First-principles data

r2SCAN meta-GGA run on ordered LaPdAl1.5Ga0.5Ge (space group C2, #5) finished: D_calc = 6.645 g/cm^3, mean nearest-neighbour distance = 2.669 Å, unit-cell edge length a = 6.010 Å, cell length b = 10.90 Å, c-axis lattice parameter = 6.008 Å, angle between the a and c axes of the conventional cell = 92.76 degrees
r2SCAN meta-GGA run on Ca2Co2BC (space group Imma, #74) finished: D_calc = 3.764 g/cm^3, mean nearest-neighbour distance = 2.243 Å, unit-cell edge length a = 4.872 Å, cell length b = 4.875 Å, c-axis lattice parameter = 16.41 Å, mean interatomic distance between carbon and its 4 nearest neighbouring atoms = 1.928 Å